DFT results

Q: What does r2SCAN give for Pd$_5$Ag in C2/m, #12 (ε$_{biax}$ = +2% in the (001) plane)?
A: The distance from palladium to the furthest atom in its first coordination sphere is 2.887 Å and the strain perpendicular to the (001) plane is -1.794 %.

Task: estimate the r2SCAN result for Ba$_2$CaNbO$_6$ in C2/m, #12.
Answer: average volume per atom 15 Å3/atom

Q: What does HSE06 give for Y$_6$WO$_{12}$ in R$\bar{3}$, #148?
A: The theoretical E$_g$^dir is 4.559 eV.

Task: estimate the PBEsol result for Nb$_3$W$_6$Ta$_2$Mo in Immm, #71 (under an applied pressure of 4.5 GPa).
Answer: electronic density of states near the Fermi level (within about 0.4 eV) 0.550 states/eV per atom